DFT results

- rhombohedral Nb2VN3 in R32, +2.4% [1-100] uniaxial strain, lateral dimensions fixed: optB88-vdW DOS within ~0.2 eV of EF 0.152 states/eV per atom
- tetragonal VMo8 in I4/mmm, (001)-plane biaxial strain: +2.4%: LDA (VWN) DOS within ~0.2 eV of EF 0.597 states/eV per atom
- tetragonal HfPd8 in I4/mmm, +3% uniaxial deformation along [001]: HSE06 DOS within ~0.2 eV of EF 0.620 states/eV per atom, strain energy Es 2.612 meV atom⁻¹, longitudinal stress in uniaxial tension (+) or compression (−) 2.079 GPa
- trigonal TiPt2SSe5 in P3m1: r2SCAN+SOC DOS within ~0.2 eV of EF 0.137 states/eV per atom
- trigonal Y2ZrP3 in P-3m1: optB86b-vdW DOS within ~0.2 eV of EF 0.290 states/eV per atom
- orthorhombic Zr2Te in Cmcm, (010)-plane biaxial strain: -1.5%: rev-vdW-DF2 DOS within ~0.2 eV of EF 0.704 states/eV per atom
- tetragonal Zr8Rh in I4/mmm, lattice fixed to that of Nb8Rh: BEEF-vdW DOS within ~0.2 eV of EF 1.228 states/eV per atom
- tetragonal Sc2FeAl4Sn2 in I4/mmm: HSE06 DOS within ~0.2 eV of EF 0.232 states/eV per atom